Simulation summary

According to DFT (r2SCAN), GaGeSb₂ (space group R3̄m) has a lowest optical phonon at the zone centre (negative if imaginary) of 82.47 cm⁻¹.
According to DFT (PBEsol), Al₄NAs₂Sb (space group I4̄2m) (pressure: 0.5 GPa) has a lowest optical phonon at the zone centre (negative if imaginary) of 92.30 cm⁻¹.
According to r2SCAN+D3(BJ), InAlSe₃ (space group C2/m) has a lowest optical phonon at the zone centre (negative if imaginary) of 35.29 cm⁻¹.
According to DFT (r2SCAN), V2Sn (space group I4/mmm) (-2% biaxial strain in the (100) plane) has a lowest optical phonon at the zone centre (negative if imaginary) of 188.9 cm⁻¹.
At the HISS level, tetragonal Pt₂Si ([110]–[001] shear strain: +5.4%) shows a lowest optical phonon at the zone centre (negative if imaginary) of 146.1 cm⁻¹.
According to DFT (r2SCAN), Rb₂SnMg₂Te₄ (space group C2/m) has a lowest optical phonon at the zone centre (negative if imaginary) of 19.36 cm⁻¹.
According to DFT (PBEsol), Y₂SnAlC (space group P4/mmm) has a lowest optical phonon at the zone centre (negative if imaginary) of 90.99 cm⁻¹.
According to DFT-LDA, AuRhO₂ (space group P6₃/mmc) has a lowest optical phonon at the zone centre (negative if imaginary) of 43.13 cm⁻¹.
At the DFT (PBEsol) level, SrCuAgGeS₃Se (space group P1) (pressure: 8 GPa) shows a lowest optical phonon at the zone centre (negative if imaginary) of 43.96 cm⁻¹.
At the MACE-MPA-0 (machine-learned potential) level, Pt2AuZn3 (space group P4/mmm) (at 4.5 GPa) shows a lowest optical phonon at the zone centre (negative if imaginary) of 50.66 cm⁻¹.
According to HSE06+D3, Pb2CdI6 (space group P-31m) (-0.75% biaxial strain in the (0001) plane) has a lowest optical phonon at the zone centre (negative if imaginary) of 16.04 cm⁻¹.
According to SevenNet-0 (machine-learned potential), Sr₅CaAg₄Zn₂ (space group C2/m) (pressure: 8 GPa) has a lowest optical phonon at the zone centre (negative if imaginary) of 20.44 cm⁻¹.